DFT (r2SCAN) predicts that Cu segregated at the Σ7 (321)[1̄11] symmetric tilt grain boundary in fcc Ir (solute swapped for an Ir atom 3.5 Å from the plane of the boundary, one per 0.83 nm² of boundary area) (remark: this method missed its lab check) has an energy of the segregated solute minus that of the solute on a substitutional site in bulk Ir of -0.16 eV.